Calculated properties

* W in Im-3m, W vacancy: r²SCAN + transition-state theory with r²SCAN vibrations (remark: this method missed its lab check on diffusion in compounds, but not in pure metals) log10 of the defect diffusion coefficient in cm²/s at 300 °C -18.1
* amorphous InGaZnO4 (cooled at 3 K/ps), O atom (bonded to 2 In and 1 Ga; 1.77 Å from the defect) at interstitial H (charge +1; as a hydroxyl; nearest metals In at 2.3 Å, Zn at 2.4 Å, Zn at 2.4 Å, Ga at 2.7 Å and In at 2.8 Å): HSE06 on r²SCAN geometries (remark: such values missed their lab check; a learned potential made the glass; includes a lasting rearrangement of the glass) nuclear quadrupole coupling constant C_Q of ¹⁷O -4.92 MHz
* reaction EtCpH* → (EtCp)* + H* on Ni-terminated δ-Ni2Si(100) (axes b < a < c), EtCpH: 1-ethylcyclopentadiene: r²SCAN+rVV10//rev-vdW-DF2 (remark: not checked against measurements) ΔE_rxn (species adsorbed separately) 0.22 eV
* GaN (0001) face bearing H2O on one in four first-layer Ga atoms and OH on all the others, once it has adsorbed 1.9 HF/nm², in-plane supercell area: 1.05 nm2: HSE06//r²SCAN+rVV10 (remark: the polar slab has an unscreened field; the starting surface has a lower form) E_HOMO of the slab's top half (vs. vacuum level) -7.64 eV, lowest unoccupied eigenvalue of the upper half of the slab, aligned to the vacuum level -3.41 eV
* As2Ni4Y in P42/mnm, cell and coordinates from the r²SCAN meta-GGA: DFT-r2SCAN v_F (Fermi-surface average) 2.81 ×10⁵ m/s
* clean Ir(111), surface Ir atom (bonded to 9 Ir, and to Al of the adsorbate; level with the adsorbate-free surface's top heavy atom; one of 2 alike) beside the adsorbed product of the step AlCl3 → AlCl2* + Cl*, coverage 0.98 × 10¹⁴ cm⁻²: r²SCAN on r²SCAN+rVV10 geometries (remark: the product may have lower forms) ground-state partial charge on Ir from Bader analysis -0.52 e, Bader atomic charge q(Ir) in the core-hole final state, hole charge counted -0.62 e
* otherwise bare Si(001)-2×1 surface with a full top layer of Ge atoms, reaction As (second layer) + Ge (top layer) → As (top layer) + Ge (second layer) (direct exchange between the top two layers; the two bonded atoms swap places directly, with no adatom or vacancy to help), 2.36 nm² simulation cell: r²SCAN+rVV10 (remark: not checked against measurements) reaction energy ΔE -0.53 eV
* SiO2 on Si(001) (model 4), O atom (bonded to 2 Si at 1.64 Å with an angle of 130°; 3.6 Å from the defect's centre; 1.2 Å into the amorphous SiO2 from the interface) at a Si dangling bond (backed by three Si, a model of the Pb1 centre) (charge 0; spin moment 1 μB; 0.8 Å into the Si from the interface) in a stack: r²SCAN ΔSCF on HSE06 geometries (remark: atoms' shifts narrowly missed their lab check; one small model of the interface; the mean of any spin-split line) O 1s chemical shift from the average binding energy in the bulk-like region of the amorphous SiO2 in the absence of the defect -0.68 eV
* aqueous reaction of water with the GaP model cluster Ga(OH)2(H2O)-PH2 that breaks the Ga–P bond, hydrolytic cleavage in neat water with 2 additional explicit waters: r²SCAN-D4/SMD//B3LYP-D4 (remark: this method missed its lab check; the metal has fewer neighbors than in many solids, so may react far more easily than its film; the metal may hold too few waters; ωB97M-V's barriers on metals are below measured ones) Gibbs free energy barrier at 25 °C (largest rise from the reactants or any preceding minimum) 53.6 kJ mol⁻¹, per-bond log10 TST rate (rate in s⁻¹) in water alone at T = 25 °C 3.4
* Na–Xe pair (neutral atoms, isolated), most stable electronic state found: scalar-relativistic r²SCAN ε_HOMO(R = 1.2 Å) -2.53 eV, ε_HOMO(R = 1.3 Å) -2.57 eV, ε_HOMO(R = 1.4 Å) -2.61 eV, ε_HOMO(R = 1.5 Å) -2.63 eV, ε_HOMO(R = 1.6 Å) -2.63 eV, ε_HOMO(R = 1.8 Å) -2.59 eV
* dissociative (e,2e) reaction of gas-phase CH3CCl3 leading to atomic H and rearranged CCl3CH2⁺, parent molecule: 1,1,1-trichloroethane: CCSD(T)//ωB97X-D3(BJ) reaction threshold energy from thermochemistry at 0 K 12.05 eV
* Mg and Si co-doped wurtzite AlN (16.7% and 16.7% of cation sites, respectively), (0001) film, +2% epitaxial strain, one Al32Mg8Si8N48 SQS supercell: r²SCAN+rVV10 effective coordination number of N 3.7, mean N bond length 1.886 Å
* a-Si3N4 surface bearing 4.3 NH2 groups and 4.3 NH groups per nm², reaction N-H* + SiH3(NSi2H6) → N-SiH3* + disilazane, 1.16 nm² periodic slab model: rev-vdW-DF2//r²SCAN+rVV10 (remark: not checked against measurements; its edge-sharing tetrahedra may be unusually reactive; one patch of a glass that a learned potential made; the slab has a lower form) reaction energy from the separated reactants to the adsorbed products -0.69 eV, overall energy change of reaction from isolated reactants to isolated products -0.25 eV, energy of desorption of the volatile product 0.44 eV
* Ru in P63/mmc, Pd on Ru's site at the I2 stacking fault on (0001): RPBE on r²SCAN geometries (remark: not checked against measurements; the reference site may not be converged) E_seg at the site nearest the fault plane, negative for binding -0.375 eV
* hafnium oxide in P21/c, monoclinic baddeleyite phase, a < b < c, β = 100°, [001] tension, all other stress components relaxed: DFT-r2SCAN (remark: this method missed its lab check) theoretical tensile strength, taken at the first true-stress peak 16.9 GPa, theoretical strength as a fraction of the modulus of elasticity E 0.084
* an adatom of Y on free-standing monolayer h-BN: r²SCAN+rVV10 with spin–orbit coupling (remark: the electrons may not be bound; the conduction band edge is a weakly bound state; such values missed their lab check) acceptor level (0/−1) below E_c 0.40 eV
* clean Pt(111), reaction RuCp2 → Ru(C5H5)* + C5H5* (RuCp2 = bis(cyclopentadienyl)ruthenium), 1.07 nm² periodic slab model: RPBE//r²SCAN+rVV10 (remark: r2SCAN+rVV10 missed its lab check on barriers; a higher saddle may lie on the way; its electronic state is in doubt) transition-state energy relative to the separated reactants 0.73 eV
* gas-phase reaction AlI3 → AlI2 + I: a collision-limit estimate on ωB97M(2)//PBE0-D3(BJ) (remark: not checked against measurements) upper limit of log10 k∞ (k∞ in s⁻¹) at 200 °C -18.7, upper limit of log10 k∞ (k∞ in s⁻¹) at 300 °C -12.4, upper limit of log10 k∞ (k∞ in s⁻¹) at 400 °C -8.1
* dehydrated a-SiO2 (strained, exposed Si sites, 1.4 free OH nm⁻²), C atom (bonded to 2 O and C) of intact adsorbed acetic acid, coverage 0.69 × 10¹⁴ cm⁻²: HSE06 ΔSCF on r²SCAN+rVV10 geometries (remark: not checked against measurements; one small patch, and a learned potential made the glass; the surface is metastable, as it has a lower form; at best metastable, as a reacted form is lower; less sure, as electrons probably drifted into a level that the hole pulls down) C 1s binding energy minus that of C bonded to 2 O and C in gaseous AcOH 1.19 eV
* gas-phase reaction Rh(EtCp)(chd) → Rh(cyclo[CH2CHCHCHCHCH])(EtCp) + H, chd: 1,3-cyclohexadiene: ωB97M-V//PBE0-D3(BJ) (remark: not checked against measurements) reaction enthalpy Δ_rH at T = 298 K 339.5 kJ mol⁻¹
* free-standing (110) slab of nonpolar orthorhombic (Pbcn) ZrO2 with 2 cation layers, indices based on a 5.0 × 5.6 × 5.2 Å unit cell, bare surfaces, symmetry preserved: r²SCAN+rVV10 (remark: not checked against measurements; the Pbcn crystal isn't quite a minimum; keeps its phase only while its symmetry is held) surface stress f_xx (x along the 5.18 Å cell edge, tensile > 0) -3.45 N/m, surface stress τ transverse to the 5.18 Å unit-cell edge (τ > 0 tensile) -0.08 N/m, absolute shear surface stress along the 5.18 Å lattice vector 0.01 N/m
* 180° wall between polar domains on the (21-30) plane of wurtzite CuBr, IDB* wall with one kink per 2.5 unit cells, moving by kink propagation: r²SCAN+rVV10 (remark: not checked against measurements; small changes of the gap are unreliable) calculated band-gap energy (of a single domain, on the supercell's k-mesh) 0.92 eV, calculated band-gap energy (with the walls, on the supercell's k-mesh) 0.87 eV, valence band maximum relative to that of a single domain 0.00 eV, conduction band offset relative to a single domain -0.05 eV
* 180° wall between polar domains on the (10-10) plane of wurtzite Al0.833Mg0.083Zr0.083N, zigzag inversion domain wall IDB*, one random distribution of the alloying elements, 216 sites in the model: HSE06 on r²SCAN+rVV10 geometries (remark: not checked against measurements) DW energy 198 mJ/m²
* adsorbed H2O on clean ZrN(100), coverage 0.73 × 10¹⁴ cm⁻², molecular state: vdW-DF2 shortest O_ads–Zr_surf bond distance 2.46 Å